DFT results

| Crystal | Symmetry | System | Theory | Density of states at the Fermi level [states/(eV atom)] |
|---|---|---|---|---|
| ZrSi$_2$ | Cmcm | self-supporting film (orientation (001), thickness 1.83 nm), 10-layer slab | PBEsol + non-self-consistent spin-orbit coupling on rescaled r2SCAN geometries | 0.288 |